DFT results

4H-SiC, S replacing C neighboring a vacancy on the Si sublattice, 4H polytype, charge -1, C1 but nearly Cs symmetry / RPBE at r2SCAN's lattice / average distance between the defect S atom and 3 neighboring Si atoms 2.186 Å